Simulation summary

Mo₃WSe₄Te₄ in Pm, #6 was studied in rev-vdW-DF2, where its harmonic average of the effective mass of holes over crystal directions equals 1.579 m_0.
SnZnO₂ in Imma, #74 was studied in PBE+D3(BJ), where its harmonic average of the effective mass of holes over crystal directions equals 0.871 m_0.
Within LDA, Al₃GaSc₂N₆ in Cm, #8 (-1% [001] uniaxial strain) (remark: doubtful) is found to have a harmonic average of the effective mass of holes over crystal directions of 2.626 m_0.
cubic SnBaO₃ in Pm-3m, #221 was studied in AM05 (remark: doubtful: the gap is so narrow that the bands may be inverted), where its harmonic average of the effective mass of holes over crystal directions equals 0.978 m_0.
Within PBEsol, ZrLi₄CO₆ in C2, #5 (cell parameters taken from Li₄TiCO₆) (remark: doubtful) is found to have a harmonic average of the effective mass of holes over crystal directions of 1.913 m_0.
Ag₇InS₄ in C2/m, #12 was studied in LDA (remark: doubtful: the gap is so narrow that the bands may be inverted), where its harmonic average of the effective mass of holes over crystal directions equals 0.540 m_0.
Within PBEsol, SnMnSr₂O₆ in I4/m, #87 (remark: doubtful) is found to have a harmonic average of the effective mass of holes over crystal directions of 2.576 m_0.
CdHg2Zn5Se8 in Pm was studied in PBE, where its harmonic average of the effective mass of holes over crystal directions equals 0.203 m_0.
SnSiO₄ in Pc, #7 (+3% (001) biaxial strain) was studied in r2SCAN (remark: doubtful), where its harmonic average of the effective mass of holes over crystal directions equals 5.267 m_0.
LiInRbKCl₆ in F-43m, #216 was studied in r2SCAN (remark: doubtful), where its harmonic average of the effective mass of holes over crystal directions equals 1.374 m_0.
Within PBEsol+D3, Cd3Zn5S8 in P3m1 is found to have a harmonic average of the effective mass of holes over crystal directions of 0.536 m_0.
β-Si3N4 in P63/m (-0.8% uniaxial strain along [0001]) was studied in PBE, where its harmonic average of the effective mass of holes over crystal directions equals 1.070 m_0, its energy relative to the unstrained structure equals 1.081 meV atom⁻¹ and its tension-positive uniaxial stress equals -3.964 GPa.
SnHfO₄ in I-4, #82 was studied in PBE (remark: doubtful), where its harmonic average of the effective mass of holes over crystal directions equals 4.707 m_0.
Within revPBE, wurtzite MgTe (+0.5% (0001) biaxial strain) is found to have a harmonic average of the effective mass of holes over crystal directions of 0.426 m_0, an energy relative to the unstrained structure of 0.261 meV atom⁻¹ and an avg. in-plane stress (+ = tension) of 0.309 GPa.
LiNbO3 in C2/m (-1.5% biaxial strain in the (010) plane) was studied in LDA, where its harmonic average of the effective mass of holes over crystal directions equals 1.469 m_0.
brookite TiO₂ (-2% [001] uniaxial strain) was studied in PBE, where its harmonic average of the effective mass of holes over crystal directions equals 1.561 m_0, its energy relative to the unstrained structure equals 2.868 meV atom⁻¹ and its tension-positive uniaxial stress equals -4.034 GPa. Experiment gives unstrained TiO2 (anatase, I41/amd) a hole mass of 0.8 m_e.
Ga₃AlP₄ in P-43m, #215 was studied in WC, where its harmonic average of the effective mass of holes over crystal directions equals 0.241 m_0.
Zr₂SrBaO₆ in Amm2, #38 (-3% (100) biaxial strain) was studied in PBEsol (remark: doubtful), where its harmonic average of the effective mass of holes over crystal directions equals 1.220 m_0.
Within PBE, InGaO3 in Cm (+1.5% biaxial strain in the (100) plane) (remark: doubtful) is found to have a harmonic average of the effective mass of holes over crystal directions of 2.721 m_0.
RbOH in Cmcm, #63 (under biaxial strain of +2% in the (001) plane, other dimensions fixed) was studied in PBE (remark: doubtful), where its harmonic average of the effective mass of holes over crystal directions equals 2.179 m_0.
Within r2SCAN+rVV10, AlInO₃ in R3m, #160 (-3% (11-20) biaxial strain) (remark: doubtful) is found to have a harmonic average of the effective mass of holes over crystal directions of 1.564 m_0.
Within PBEsol, SnZnCdO₄ in Pmma, #51 (remark: doubtful) is found to have a harmonic average of the effective mass of holes over crystal directions of 2.946 m_0.
TiCaO₃ in Pm-3m, #221 (cell parameters taken from PbTiO₃) was studied in PBEsol+U (remark: doubtful), where its harmonic average of the effective mass of holes over crystal directions equals 1.176 m_0.
Within r2SCAN, GaIn₄BN₆ in Cm, #8 is found to have a harmonic average of the effective mass of holes over crystal directions of 0.293 m_0.